Crystal, Symmetry, System, Functional, Remark, Result
Pb₃SnTe₄, #12, -0.5% biaxial strain in the (001) plane, DFT (PBEsol), -, "hole mass (harmonic mean over directions) 0.079 m_e; energy relative to the unstrained cell 0.466 meV/atom; mean in-plane stress, positive in tension -0.449 GPa"
C5H4Br2OS2, C2/c, at 1 GPa, r²SCAN+D3(BJ), -, hole mass (harmonic mean over directions) 0.961 m_e
B₆As₅Sb, #6, -2% biaxial strain in the (100) plane, GFN1-xTB (tight binding), -, "hole mass (harmonic mean over directions) 0.207 m_e; energy relative to the unstrained cell 12.72 meV/atom; mean in-plane stress, positive in tension -7.766 GPa"
LaInHgS₃, #63, -, DFT (PBEsol), -, hole mass (harmonic mean over directions) 0.518 m_e
Cs₂Rb₂Mg₄Sb₃As, #107, on the lattice of Cs2K2Mg4Sb3As, MVS, -, hole mass (harmonic mean over directions) 0.609 m_e
BaSr3Hf4O12, Amm2, -, DFT (PBEsol), doubtful, hole mass (harmonic mean over directions) 1.998 m_e
Ca₄Zr₃O₁₀, #139, -, DFT (PBEsol), -, hole mass (harmonic mean over directions) 1.382 m_e; median energy of the optical transitions 7.337 eV
beta-oxygen (O), -, -, DFT-LDA, -, hole mass (harmonic mean over directions) 2.956 m_e; largest spin moment on one atom 0.804 μB